DFT results

[r²SCAN] Fe13Ni3 (Amm2): iron 3d density of states at the Fermi energy per eV per iron atom = 0.49, nickel 3d density of states at the Fermi energy per eV per nickel atom = 0.94
[r2SCAN+rVV10] SrPd2Bi (R-3m): strontium 4d density of states at the Fermi energy per eV per strontium atom = 0.30, palladium 4d density of states at the Fermi energy per eV per palladium atom = 0.41, bismuth 6s density of states at the Fermi energy per eV per bismuth atom = 0.064, bismuth 6p density of states at the Fermi energy per eV per bismuth atom = 0.73
[r2SCAN+rVV10] Cs2NiMnS4 (Fddd): nickel 3d density of states at the Fermi energy per eV per nickel atom = 0.53, manganese 3d density of states at the Fermi energy per eV per manganese atom = 0.58, sulfur 3p density of states at the Fermi energy per eV per sulfur atom = 0.37
[r²SCAN] Ti2WZn (P4/mmm): titanium 3d density of states at the Fermi energy per eV per titanium atom = 1.19, tungsten 5d density of states at the Fermi energy per eV per tungsten atom = 0.67, zinc 3d density of states at the Fermi energy per eV per zinc atom = 0.034
[r²SCAN] Zr2Mn3Fe (C2): zirconium 4d density of states at the Fermi energy per eV per zirconium atom = 0.93, manganese 3d density of states at the Fermi energy per eV per manganese atom = 0.69, iron 3d density of states at the Fermi energy per eV per iron atom = 0.90
[r²SCAN] Y2ScCu4Ge2Si2 (Immm): yttrium 4d density of states at the Fermi energy per eV per yttrium atom = 0.25, scandium 3d density of states at the Fermi energy per eV per scandium atom = 0.35, copper 3d density of states at the Fermi energy per eV per copper atom = 0.074, germanium 4s density of states at the Fermi energy per eV per germanium atom = 0.005, germanium 4p density of states at the Fermi energy per eV per germanium atom = 0.088, silicon 3p density of states at the Fermi energy per eV per silicon atom = 0.22
[r²SCAN] SrAuGa2Al (Imm2): strontium 4d density of states at the Fermi energy per eV per strontium atom = 0.32, gold 5d density of states at the Fermi energy per eV per gold atom = 0.077, gallium 4s density of states at the Fermi energy per eV per gallium atom = 0.045, gallium 4p density of states at the Fermi energy per eV per gallium atom = 0.30, aluminum 3p density of states at the Fermi energy per eV per aluminum atom = 0.28
[r²SCAN] Y6RhAl2 (P-62m): yttrium 4d density of states at the Fermi energy per eV per yttrium atom = 0.92, rhodium 4d density of states at the Fermi energy per eV per rhodium atom = 0.33, aluminum 3p density of states at the Fermi energy per eV per aluminum atom = 0.69
[r²SCAN] TaNiPt6 (Fmmm): tantalum 5d density of states at the Fermi energy per eV per tantalum atom = 0.30, nickel 3d density of states at the Fermi energy per eV per nickel atom = 1.25, platinum 5d density of states at the Fermi energy per eV per platinum atom = 0.56
[r²SCAN] V2Mo (C2/m): vanadium 3d density of states at the Fermi energy per eV per vanadium atom = 1.08, molybdenum 4d density of states at the Fermi energy per eV per molybdenum atom = 0.51
[r²SCAN] Zr2AuGa (P4/mmm): zirconium 4d density of states at the Fermi energy per eV per zirconium atom = 1.33, gold 5d density of states at the Fermi energy per eV per gold atom = 0.12, gallium 4s density of states at the Fermi energy per eV per gallium atom = 0.026, gallium 4p density of states at the Fermi energy per eV per gallium atom = 0.18
[r²SCAN] TiCr3Ga2C2 (P3m1): titanium 3d density of states at the Fermi energy per eV per titanium atom = 0.55, chromium 3d density of states at the Fermi energy per eV per chromium atom = 0.50, gallium 4s density of states at the Fermi energy per eV per gallium atom = 0.020, gallium 4p density of states at the Fermi energy per eV per gallium atom = 0.16, carbon 2p density of states at the Fermi energy per eV per carbon atom = 0.059
[r²SCAN] VRuP (P-62m): vanadium 3d density of states at the Fermi energy per eV per vanadium atom = 1.01, ruthenium 4d density of states at the Fermi energy per eV per ruthenium atom = 0.52, phosphorus 3p density of states at the Fermi energy per eV per phosphorus atom = 0.094
[r²SCAN] CrRh6Al (P4/mmm): chromium 3d density of states at the Fermi energy per eV per chromium atom = 1.05, rhodium 4d density of states at the Fermi energy per eV per rhodium atom = 0.81, aluminum 3p density of states at the Fermi energy per eV per aluminum atom = 0.099
[r²SCAN] Hf2TaSn (P4/mmm): hafnium 5d density of states at the Fermi energy per eV per hafnium atom = 0.57, tantalum 5d density of states at the Fermi energy per eV per tantalum atom = 0.76, tin 5s density of states at the Fermi energy per eV per tin atom = 0.015, tin 5p density of states at the Fermi energy per eV per tin atom = 0.19
[r²SCAN] Y3Fe (Cmcm): yttrium 4d density of states at the Fermi energy per eV per yttrium atom = 0.69, iron 3d density of states at the Fermi energy per eV per iron atom = 0.28
[r²SCAN] Pd12Au3Al (P4/mmm): palladium 4d density of states at the Fermi energy per eV per palladium atom = 1.17, gold 5d density of states at the Fermi energy per eV per gold atom = 0.17, aluminum 3p density of states at the Fermi energy per eV per aluminum atom = 0.19
[r²SCAN] Y2ScPt9 (P4/mmm): yttrium 4d density of states at the Fermi energy per eV per yttrium atom = 0.28, scandium 3d density of states at the Fermi energy per eV per scandium atom = 0.28, platinum 5d density of states at the Fermi energy per eV per platinum atom = 0.77
[r²SCAN] TbPtAl (Pnma): terbium 5d density of states at the Fermi energy per eV per terbium atom = 0.59, platinum 5d density of states at the Fermi energy per eV per platinum atom = 0.15, aluminum 3p density of states at the Fermi energy per eV per aluminum atom = 0.43
[r²SCAN] Ti2(PO4)3 (R-3c): titanium 3d density of states at the Fermi energy per eV per titanium atom = 0.031, phosphorus 3p density of states at the Fermi energy per eV per phosphorus atom = 0.004, oxygen 2p density of states at the Fermi energy per eV per oxygen atom = 0.60
[r²SCAN] CuInSn4 (C2/c): copper 3d density of states at the Fermi energy per eV per copper atom = 0.085, indium 5s density of states at the Fermi energy per eV per indium atom = 0.10, indium 5p density of states at the Fermi energy per eV per indium atom = 0.31, tin 5s density of states at the Fermi energy per eV per tin atom = 0.081, tin 5p density of states at the Fermi energy per eV per tin atom = 0.37
[r²SCAN] Sr2Ir3PdSi4 (P-4m2): strontium 4d density of states at the Fermi energy per eV per strontium atom = 0.52, iridium 5d density of states at the Fermi energy per eV per iridium atom = 0.62, palladium 4d density of states at the Fermi energy per eV per palladium atom = 0.39, silicon 3p density of states at the Fermi energy per eV per silicon atom = 0.48
[r2SCAN+rVV10] ordered HgSe0.5S0.5 (I-42d): mercury 5d density of states at the Fermi energy per eV per mercury atom = 0.001, selenium 4p density of states at the Fermi energy per eV per selenium atom = 0.010, sulfur 3p density of states at the Fermi energy per eV per sulfur atom = 0.008
[r²SCAN] HfZrIn (I4mm): hafnium 5d density of states at the Fermi energy per eV per hafnium atom = 0.51, zirconium 4d density of states at the Fermi energy per eV per zirconium atom = 0.55, indium 5s density of states at the Fermi energy per eV per indium atom = 0.006, indium 5p density of states at the Fermi energy per eV per indium atom = 0.21
[r²SCAN] Pd3Cd2In (Cmmm): palladium 4d density of states at the Fermi energy per eV per palladium atom = 0.22, cadmium 4d density of states at the Fermi energy per eV per cadmium atom = 0.009, indium 5s density of states at the Fermi energy per eV per indium atom = 0.092, indium 5p density of states at the Fermi energy per eV per indium atom = 0.48
[r²SCAN] Y2Zn (Pnma): yttrium 4d density of states at the Fermi energy per eV per yttrium atom = 0.39, zinc 3d density of states at the Fermi energy per eV per zinc atom = 0.009
[r²SCAN] Mn3Fe (Cmcm): manganese 3d density of states at the Fermi energy per eV per manganese atom = 0.38, iron 3d density of states at the Fermi energy per eV per iron atom = 0.81
[r²SCAN] PrScGe (I4/mmm): praseodymium 5d density of states at the Fermi energy per eV per praseodymium atom = 0.47, scandium 3d density of states at the Fermi energy per eV per scandium atom = 0.77, germanium 4s density of states at the Fermi energy per eV per germanium atom = 0.004, germanium 4p density of states at the Fermi energy per eV per germanium atom = 0.094
[r²SCAN] VCoCuAl (F-43m): vanadium 3d density of states at the Fermi energy per eV per vanadium atom = 0.34, cobalt 3d density of states at the Fermi energy per eV per cobalt atom = 0.25, copper 3d density of states at the Fermi energy per eV per copper atom = 0.048, aluminum 3p density of states at the Fermi energy per eV per aluminum atom = 0.050
[r²SCAN] Y4GeCBi (Cmcm): yttrium 4d density of states at the Fermi energy per eV per yttrium atom = 0.86, germanium 4s density of states at the Fermi energy per eV per germanium atom = 0.010, germanium 4p density of states at the Fermi energy per eV per germanium atom = 0.10, carbon 2p density of states at the Fermi energy per eV per carbon atom = 0.071, bismuth 6s density of states at the Fermi energy per eV per bismuth atom = 0.010, bismuth 6p density of states at the Fermi energy per eV per bismuth atom = 0.049
[r2SCAN+U] UNb2O7 (Cmcm): uranium 6d density of states at the Fermi energy per eV per uranium atom = 0.001, uranium 5f density of states at the Fermi energy per eV per uranium atom = 0.049, niobium 4d density of states at the Fermi energy per eV per niobium atom = 0.081, oxygen 2p density of states at the Fermi energy per eV per oxygen atom = 0.003
[r2SCAN+U] KPu2Br8 (P-1): plutonium 6d density of states at the Fermi energy per eV per plutonium atom = 0.017, plutonium 5f density of states at the Fermi energy per eV per plutonium atom = 2.35, bromine 4p density of states at the Fermi energy per eV per bromine atom = 0.11